crystal	space group	theory	energy of formation [eV/atom]
Ti4RhPd	P4/mmm	mBEEF	-0.61
HfZr2GeO8	Cmm2	MACE-MPA-0 (machine-learned potential)	-3.06